First-principles data

orthorhombic BaTeS3 (Pnma), T/K = 300 by r2SCAN+rVV10 => intragrain lattice thermal conductivity along a for a grain size of 100 nm 0.67 W/m·K, intragrain lattice thermal conductivity along b for a grain size of 100 nm 0.67 W/m·K, phonon thermal conductivity in the c direction inside one 100 nm grain 0.59 W/m·K
monoclinic Sr3Li4Si2N6 (C2/m), T/K = 600 by r2SCAN meta-GGA => intragrain lattice thermal conductivity along a for a grain size of 100 nm 1.7 W/m·K, intragrain lattice thermal conductivity along b for a grain size of 100 nm 1.6 W/m·K, phonon thermal conductivity in the c direction inside one 100 nm grain 1.9 W/m·K
trigonal SnTiGeO6 (P-31c), T/K = 600 by r2SCAN meta-GGA => intragrain lattice thermal conductivity along a for a grain size of 100 nm 4.9 W/m·K, intragrain lattice thermal conductivity along b for a grain size of 100 nm 4.9 W/m·K, phonon thermal conductivity in the c direction inside one 100 nm grain 5.2 W/m·K
monoclinic Rh2Ni2TiHf2As4 (Pm), T/K = 600 by r2SCAN meta-GGA (remark: metallic, and in good metals electrons carry most of the heat; the lattice part leaves out scattering by electrons, so may be too high) => intragrain lattice thermal conductivity along a for a grain size of 100 nm 1.2 W/m·K, intragrain lattice thermal conductivity along b for a grain size of 100 nm 1.8 W/m·K, phonon thermal conductivity in the c direction inside one 100 nm grain 1.6 W/m·K
zircon-type samarium vanadate, T/K = 300 by r2SCAN meta-GGA => intragrain lattice thermal conductivity along a for a grain size of 100 nm 5.4 W/m·K, intragrain lattice thermal conductivity along b for a grain size of 100 nm 5.4 W/m·K, phonon thermal conductivity in the c direction inside one 100 nm grain 6.9 W/m·K
trigonal HfRh2Ba3O9 (P-3m1), T/K = 300 by r2SCAN meta-GGA (remark: metallic, and in good metals electrons carry most of the heat; the lattice part leaves out scattering by electrons, so may be too high) => intragrain lattice thermal conductivity along a for a grain size of 100 nm 3.1 W/m·K, intragrain lattice thermal conductivity along b for a grain size of 100 nm 3.1 W/m·K, phonon thermal conductivity in the c direction inside one 100 nm grain 2.7 W/m·K
orthorhombic nickel molybdate (NiMoO4) (Cmcm), T/K = 600 by r2SCAN+U => intragrain lattice thermal conductivity along a for a grain size of 100 nm 4.0 W/m·K, intragrain lattice thermal conductivity along b for a grain size of 100 nm 3.3 W/m·K, phonon thermal conductivity in the c direction inside one 100 nm grain 3.5 W/m·K
rhombohedral MoNbMg2O6 (R3), T/K = 600 by r2SCAN+U => intragrain lattice thermal conductivity along a for a grain size of 100 nm 3.3 W/m·K, intragrain lattice thermal conductivity along b for a grain size of 100 nm 3.3 W/m·K, phonon thermal conductivity in the c direction inside one 100 nm grain 3.6 W/m·K
orthorhombic AuRb3Ge4 (Pmmn), T/K = 300 by r2SCAN meta-GGA => intragrain lattice thermal conductivity along a for a grain size of 100 nm 0.36 W/m·K, intragrain lattice thermal conductivity along b for a grain size of 100 nm 0.29 W/m·K, phonon thermal conductivity in the c direction inside one 100 nm grain 0.65 W/m·K
Mn2TeS6 (C2/m), at 600 K by r2SCAN+rVV10 => intragrain lattice thermal conductivity along a for a grain size of 100 nm 1.6 W/m·K, intragrain lattice thermal conductivity along b for a grain size of 100 nm 6.0 W/m·K, phonon thermal conductivity in the c direction inside one 100 nm grain 1.7 W/m·K
MgTeO4 (P2/c), at 600 K by r2SCAN meta-GGA => intragrain lattice thermal conductivity along a for a grain size of 100 nm 4.0 W/m·K, intragrain lattice thermal conductivity along b for a grain size of 100 nm 3.8 W/m·K, phonon thermal conductivity in the c direction inside one 100 nm grain 5.5 W/m·K
Dy3WO6(BO3) (P63), at 300 K by r2SCAN meta-GGA => intragrain lattice thermal conductivity along a for a grain size of 100 nm 1.8 W/m·K, intragrain lattice thermal conductivity along b for a grain size of 100 nm 1.8 W/m·K, phonon thermal conductivity in the c direction inside one 100 nm grain 2.5 W/m·K
LuPrO3 perovskite, T/K = 300 by r2SCAN meta-GGA => intragrain lattice thermal conductivity along a for a grain size of 100 nm 1.9 W/m·K, intragrain lattice thermal conductivity along b for a grain size of 100 nm 1.9 W/m·K, phonon thermal conductivity in the c direction inside one 100 nm grain 1.8 W/m·K
La2EuS4 (I-42d), at 300 K by r2SCAN meta-GGA => intragrain lattice thermal conductivity along a for a grain size of 100 nm 1.4 W/m·K, intragrain lattice thermal conductivity along b for a grain size of 100 nm 1.4 W/m·K, phonon thermal conductivity in the c direction inside one 100 nm grain 1.5 W/m·K
tetragonal Al3AgAs2Se2 (P-4m2), T/K = 300 by r2SCAN meta-GGA => intragrain lattice thermal conductivity along a for a grain size of 100 nm 2.8 W/m·K, intragrain lattice thermal conductivity along b for a grain size of 100 nm 2.8 W/m·K, phonon thermal conductivity in the c direction inside one 100 nm grain 0.53 W/m·K
triclinic Ho2ZnS2O14Te2 (P-1), T/K = 300 by r2SCAN meta-GGA => intragrain lattice thermal conductivity along a for a grain size of 100 nm 1.6 W/m·K, intragrain lattice thermal conductivity along b for a grain size of 100 nm 1.2 W/m·K, phonon thermal conductivity in the c direction inside one 100 nm grain 1.2 W/m·K
monoclinic neodymium aluminum borate (C2/c), T/K = 600 by r2SCAN meta-GGA => intragrain lattice thermal conductivity along a for a grain size of 100 nm 3.8 W/m·K, intragrain lattice thermal conductivity along b for a grain size of 100 nm 4.5 W/m·K, phonon thermal conductivity in the c direction inside one 100 nm grain 2.8 W/m·K
Bi6WO12 (R-3), at 300 K by r2SCAN+rVV10 => intragrain lattice thermal conductivity along a for a grain size of 100 nm 1.4 W/m·K, intragrain lattice thermal conductivity along b for a grain size of 100 nm 1.4 W/m·K, phonon thermal conductivity in the c direction inside one 100 nm grain 2.3 W/m·K
orthorhombic manganese sulfate (MnSO4) (Pmn21), T/K = 600 by r2SCAN+U => intragrain lattice thermal conductivity along a for a grain size of 100 nm 1.5 W/m·K, intragrain lattice thermal conductivity along b for a grain size of 100 nm 1.4 W/m·K, phonon thermal conductivity in the c direction inside one 100 nm grain 1.5 W/m·K
willemite-type zinc germanate, T/K = 600 by r2SCAN meta-GGA => intragrain lattice thermal conductivity along a for a grain size of 100 nm 1.7 W/m·K, intragrain lattice thermal conductivity along b for a grain size of 100 nm 1.7 W/m·K, phonon thermal conductivity in the c direction inside one 100 nm grain 2.9 W/m·K
tetragonal BiCa2 (I4/mmm), T/K = 600 by r2SCAN+rVV10 => intragrain lattice thermal conductivity along a for a grain size of 100 nm 1.2 W/m·K, intragrain lattice thermal conductivity along b for a grain size of 100 nm 1.2 W/m·K, phonon thermal conductivity in the c direction inside one 100 nm grain 0.81 W/m·K
orthorhombic BaNa4Cl6 (Cmcm), T/K = 300 by r2SCAN+rVV10 => intragrain lattice thermal conductivity along a for a grain size of 100 nm 1.5 W/m·K, intragrain lattice thermal conductivity along b for a grain size of 100 nm 0.85 W/m·K, phonon thermal conductivity in the c direction inside one 100 nm grain 0.90 W/m·K
rhombohedral cobalt(II) oxide (CoO) (R-3m), T/K = 300 by r2SCAN+U => intragrain lattice thermal conductivity along a for a grain size of 100 nm 12 W/m·K, intragrain lattice thermal conductivity along b for a grain size of 100 nm 12 W/m·K, phonon thermal conductivity in the c direction inside one 100 nm grain 16 W/m·K
rhombohedral Al2MgSe4 (R-3m), T/K = 300 by r2SCAN+rVV10 => intragrain lattice thermal conductivity along a for a grain size of 100 nm 9.8 W/m·K, intragrain lattice thermal conductivity along b for a grain size of 100 nm 9.8 W/m·K, phonon thermal conductivity in the c direction inside one 100 nm grain 0.78 W/m·K